Computed values

compound, case, method, remark, static εr (E ∥ a), static permittivity in the b direction, total (ionic + electronic) dielectric constant in the c direction
RP-structured Ca5Zr4O13, "stress-free, space group Cmc21, the ideal Ruddlesden-Popper cell's axes a ≤ b, single domain at 0 K and fixed strain", r2SCAN+rVV10 with PBEsol's Born charges and ε∞, not checked against measurements, 27.0, 27.0, 27.8